Computed values

crystal; system; method; remark; result
out-diffusion of N at the ferromagnetically ordered Ni(111) surface; adsorbate density 4.2 N nm⁻² (2/cell), subsurface-to-surface path of the weakest-bound atom between its lowest-energy sites, initial depth up to 2.15 Å, remaining adsorbates on the surface; BEEF-vdW on rescaled rev-vdW-DF2 geometries; "not checked against measurements; the saddle leads to a state with another adatom moved"; energy barrier for the entire pathway, neglecting zero-point vibrational energy 0.44 eV
chlorine in-diffusion at the Ni-terminated δ-Ni₂Si(100) surface; axes b < a < c, 1.9 Cl atoms/nm², from its most stable site on the surface to that 2.15 to 4.3 Å deep; rev-vdW-DF2; "not checked against measurements; a whole plane shifted sideways, so it may depend on the slab's size; the saddle leads to a state with a displaced host atom"; "energy barrier for the entire pathway, neglecting zero-point vibrational energy 7.39 eV; ZPE correction to Ea 0 eV; pre-exponential factor k0 of the rate coefficient at 300 °C 1.8e+12 s⁻¹"
α-cristobalite SiO₂(101) surface with 4.9 single silanol groups/nm²; "reaction O-Si(OEt)3* + OH → O-Si(OEt)2(OCHMe)* + H2O (hydrogen abstraction by a radical; following O-H* + Si(OEt)4 → O-Si(OEt)3* + EtOH; the grafted Si is bonded to one O of the surface), 1.63 nm² surface cell"; rev-vdW-DF2//r2SCAN+rVV10; "not checked against measurements; no saddle was found"; overall barrier height including desorption, max(Ej − Ei) over all states i and later states j 0.68 eV
fluorinated rutile SnO2(110), with 9.3 F per nm²; ligand transfer F* + AlCl2(CH3) → Cl* + AlFCl(CH3), which hands Cl to a top Sn atom (originally bonded to 5 O and 1 F), 1.29 nm² cell; HSE06-D3(BJ)//r2SCAN+rVV10; "r2SCAN+rVV10 missed its lab check on barriers; a lower path may exist; sensitive to the slab's thickness; the product has a lower form"; highest overall barrier between any state and a later state, with the desorption step counted 2.95 eV
fluorinated monoclinic HfO2(-111), with 18.3 F per nm²; ligand transfer F* + HBr → Br* + HF, which hands Br to a top Hf atom (originally bonded to 5 F and 3 O), 1.31 nm² cell; HSE06-D3(BJ)//r2SCAN+rVV10; "r2SCAN+rVV10 missed its lab check on barriers; a higher saddle may lie on the way; a lower path may exist; a surface atom is also pulled from its site; other bonds change too; the product has a lower form; the saddle covers only part of the step; the starting site has a lower form; the surface is metastable, as it has a lower form"; highest overall barrier between any state and a later state, with the desorption step counted 1.03 eV
HfF4(100) with one added HfF4 unit; ligand transfer F* + HCl → Cl* + HF, which hands Cl to the added Hf atom (originally bonded to 6 F), 1.52 nm² cell; r2SCAN+rVV10; "this method missed its lab check on barriers; a more strongly bound state lies off this path"; highest overall barrier between any state and a later state, with the desorption step counted 0.87 eV
outward nitrogen transport at the (101̄1)-oriented ruthenium surface; weakest-bound of 7 N adatoms per supercell (10.6 atoms/nm²), from its preferred site 2.15 to 4.3 Å below the surface to its preferred subsurface site in the top 2.15 Å, others still adsorbed; RPBE on rescaled rev-vdW-DF2 geometries; not checked against measurements; energy barrier for the entire pathway, neglecting zero-point vibrational energy 0.65 eV
(110) surface of RuAl with 4.0 terrace F per nm²; etch step *RuF3 + *F → RuF4(g) (the Ru is an adatom, and takes F from the terrace), surface unit cell of 1.00 nm²; RPBE//r2SCAN+rVV10; "not checked against measurements; its electronic state is in doubt; r2SCAN+rVV10's magnetism here may be an artefact; the open-shell product is less sure"; highest overall barrier between any state and a later state, with the desorption step counted 3.98 eV
otherwise unpassivated GaN(112̄0) surface; "reaction H2O(g) + C2H5* → OH* + C2H6(g) (exchange with a surface group; the molecule's H atom bonds to the surface group's C atom, and the rest of the molecule stays on the surface) at a surface Ga atom, co-adsorbed H on an adjacent N, slab supercell with 1.14 nm² surface area per side"; HSE06-D3(BJ)//r2SCAN+rVV10; "not checked against measurements; the path ends above the lowest product, and the step's own rise may be far lower"; energetic span δE, max(Ej − Ei) with state j after state i, desorption included 1.43 eV
(110)-oriented RuO₂ with a clean surface; "etch step *Ru + *OH + HCl(g) → *Ru-Cl + H2O(g) (HCl turning OH into H2O; once the site has reacted with 1 HCl), surface unit cell of 1.18 nm²"; rev-vdW-DF2//r2SCAN+rVV10; "not checked against measurements; a better way to the gas may need less; its electronic state is in doubt; no saddle was found; r2SCAN+rVV10's magnetism here may be an artefact"; highest overall barrier between any state and a later state, with the desorption step counted 2.23 eV
outward diffusion of O at the Ni/Si-terminated NiSi(010) surface; axes b < a < c, 1.7 O atoms/nm², from its most stable site up to 2.15 Å deep to that on the surface; rev-vdW-DF2; "not checked against measurements; a whole plane shifted sideways, so it may depend on the slab's size; a lower route may have been missed"; energy barrier for the entire pathway, neglecting zero-point vibrational energy 0.62 eV
O out-diffusion at Sc-terminated ScSi(010); axes c < a < b, 1.7 O atoms/nm², from its most stable site 2.15 to 4.3 Å deep to that up to 2.15 Å deep; BEEF-vdW on rescaled rev-vdW-DF2 geometries; "not checked against measurements; run without spin, though it may be magnetic"; energy barrier for the entire pathway, neglecting zero-point vibrational energy 1.09 eV